unsupported (110) thin film of polar orthorhombic HfO2 (space group Pmn21) with a thickness of 4 metal-atom layers, indices defined for lattice constants 3.4, 5.1, 3.8 Å, nothing adsorbed / r2SCAN+rVV10 (remark: not checked against measurements) / layer-resolved ECoN averaged over both slab faces, cation layer 1 from the surface: 5.65 / layer-resolved ECoN averaged over both slab faces, cation layer 2 from the surface: 6.7
a free-standing (110) film of 8 cation layers cut from monoclinic (P21/c) ZrO2, with 1 × (O replaced by 2 Cl) on each face per 39 Å² cell / r2SCAN+rVV10 (remark: not checked against measurements) / layer-resolved ECoN averaged over both slab faces, cation layer 1 from the surface: 5.9 / layer-resolved ECoN averaged over both slab faces, cation layer 2 from the surface: 6.7 / layer-resolved ECoN averaged over both slab faces, cation layer 3 from the surface: 6.7 / layer-resolved ECoN averaged over both slab faces, cation layer 4 from the surface: 6.7
free-standing Hf0.5Zr0.5O2 slab (parent phase: monoclinic P21/c, orientation: (001), cation layers: 6), Hf and Zr alternating plane by plane, 2 surface O swapped one-for-one for NH on each side of a cell of area 27 Å² / r2SCAN+rVV10 (remark: not checked against measurements; sensitive to the arrangement of H) / ECoN in cation layer 1 (numbered from the side with the higher vacuum level): 4.9 / ECoN in cation layer 2 (numbered from the side with the higher vacuum level): 6.2 / ECoN in cation layer 3 (numbered from the side with the higher vacuum level): 6.6 / ECoN in cation layer 4 (numbered from the side with the higher vacuum level): 6.6 / ECoN in cation layer 5 (numbered from the side with the higher vacuum level): 6.5 / ECoN in cation layer 6 (numbered from the side with the higher vacuum level): 5.0